## Pt2MnGa (No. 123)
r2SCAN results
calculated band gap including spin-orbit coupling: 0.00 eV

## Ta3Nb13 (No. 38)
r2SCAN results
modulus of rigidity: 32.7 GPa
elastic modulus: 92.6 GPa
Poisson's ratio ν: 0.41
crystallographic density D_x: 10.1 g/cm^3
bulk modulus: 180 GPa
universal anisotropic index: 1.3